DFT results

r²SCAN+rVV10 run on organosilicate glass (SiCOH) with CH3/Si = 1/3 (Si₃₀C₁₀O₅₅H₃₀ model), reaction Si-CH3 + H2S → Si-SH + CH4 of one molecule with one Si-CH3 bond, at one 1.84 Å bond picked as typical, with the attacked Si bonded to 3 O and 1 C, and the leaving C to 3 H and 1 Si at angles of 107°, 113° and 114° to the bond, with the molecule beside it, before it reacts (remark: the glass is a bond-switching model) finished: Si–C distance for the scissile bond (attacked to departing atom) = 1.84 Å, r(Si_attacked–S_molecule) = 6.16 Å, distance between the S of the molecule and the transferred H = 1.34 Å, distance d(C–H) between the leaving and transferred atoms = 5.00 Å